crystal & space group & case & functional & remark & result \\
\hline
Pd7AuGe2 & I4/mmm & 197Au Mössbauer spectrum & DFT (r2SCAN) & - & quadrupole splitting (Au) 0.19 mm/s; field gradient Vzz (Au) 1.74 ×10²¹ V/m²; field gradient's asymmetry (Au) 0.00 \\
ZnAl2GeN4 & I-42m & - & DFT (r2SCAN) & signs depend on the cell's orientation & electrons' part of the Pockels coefficient (r41) 0.41 pm/V; electrons' part of the Pockels coefficient (r63) 0.41 pm/V \\
Cd2SnSiAs4 & I-4 & - & r2SCAN+rVV10 and r2SCAN & - & hole polaron mass 0.34 m_e \\
MnRh5Pd2 & I4/mmm & - & r2SCAN + SOC & - & magnetic anisotropy constant 0.16 MJ/m³; magnetic anisotropy energy 0.11 meV per magnetic atom \\
AgBiMo2O8 & #82 & - & DFT (r2SCAN) & - & rms displacement along one axis at 298 K (Ag) 0.111 Å; rms displacement along one axis at 298 K (Bi) 0.100 Å; rms displacement along one axis at 298 K (Mo) 0.085 Å; rms displacement along one axis at 298 K (O) 0.111 Å \\
Cr2AlC & #160 & - & r2SCAN + SOC & - & magnetic anisotropy constant 0.11 MJ/m³; magnetic anisotropy energy 0.015 meV per magnetic atom \\
SmIr3B2 & #191 & electrons & hybrid DFT (HSE06) & - & highest power factor over relaxation time (300 K) 0.88 ×10¹⁰ W/(m K² s); highest power factor over relaxation time (600 K) 3.7 ×10¹⁰ W/(m K² s); highest power factor over relaxation time (900 K) 9.1 ×10¹⁰ W/(m K² s) \\
V4Ge2CN & #164 & - & r2SCAN + SOC & - & magnetic anisotropy constant -0.041 MJ/m³; magnetic anisotropy energy -0.012 meV per magnetic atom \\